At the DFT (r2SCAN) level, an N dangling bond backed by two Si and one Ga, with the N replaced by O, near the Si3N4/polar Al0.25Ga0.75N interfaces (1.1 Å into amorphous Si3N4 from interface 1 (metal-polar Al0.25Ga0.75N(0001)/Si3N4)) (remark: one site in one model; shallow levels aren't counted) shows a q (E_VBM ≤ E_F ≤ E_CBM, Al0.25Ga0.75N) of 0.00 e. According to hybrid DFT (HSE06), an O vacancy with added F near the interface of Al2O3 on Al0.25Ga0.75N(0001) (1.1 Å into the amorphous Al2O3 from interface 2, the N face, (000-1), of Al0.25Ga0.75N against Al2O3) (remark: one site in one model; shallow levels aren't counted) has a q (E_VBM ≤ E_F ≤ E_CBM, Al0.25Ga0.75N) of 1 e.